Simulation summary

tetragonal KInTe2 (100) surface in I4/mcm, 4.3 Å thick film by HSE06 => calculated energy band gap 2.85 eV
Ba3Sr, (001) film, about 14 Å thick ({110} on the underlying cubic axes), with Ca for the outermost Ba by HSE06 => calculated energy band gap 0.00 eV
ZrCu3 in P63/mmc, (0001) surface, 6.3 Å film by PBEsol => calculated energy band gap 0.00 eV
orthorhombic GdFeC2 in Amm2 by HISS => calculated energy band gap 0.00 eV
orthorhombic Cu2InSn (100) surface in Pmmn, 6.1 Å thick film by PBEsol => calculated energy band gap 0.00 eV
Hg2Zn6S6TeSe in Pm by revM06 (remark: doubtful) => calculated energy band gap 1.67 eV
MgSc2Se in R-3m, (11-20) surface, 5.4 Å film by vdW-DF2 => calculated energy band gap 0.00 eV
Pd4Pt4SiGe3 in I4mm by PBEsol+DMFT => calculated energy band gap 0.00 eV
K2AgVSe4 in Fddd, (100) surface, 5.9 Å film by HSE06 => calculated energy band gap 1.04 eV
rhombohedral Pd2Sn4Sb (0001) surface in R-3m, 9.5 Å thick film by PBEsol => calculated energy band gap 0.00 eV
tetragonal Ti4RhPd (110) surface in P4/mmm, 8.6 Å thick film by HSE06 => calculated energy band gap 0.00 eV
monoclinic Sn3Se4 (110) surface in C2/m, 7.6 Å thick film by HSE06 => calculated energy band gap 1.02 eV
Cu2Ga2SeTe3 in Cm by r2SCAN (remark: doubtful: the gap is so narrow that the bands may be crossed or inverted) => calculated energy band gap 0.04 eV
tetragonal LaRuGe3 in I4mm by PBEsol+DMFT => calculated energy band gap 0.00 eV
NiAs-type VS in P63/mmc by HSE06 => calculated energy band gap 0.00 eV
tetragonal HfTi2Si2 (101) surface in P4/mbm, 10.5 Å thick film by HSE06 => calculated energy band gap 0.00 eV